Calculated properties

| compound | system | theory | remark | energy relative to the unstrained cell [meV/atom] | mean in-plane stress, positive in tension [GPa] |
|---|---|---|---|---|---|
| tetragonal diplatinum silicide | -3% (001) biaxial strain | PET-MAD-S 1.6 (machine-learned potential) | doubtful | 3.976 | -2.929 |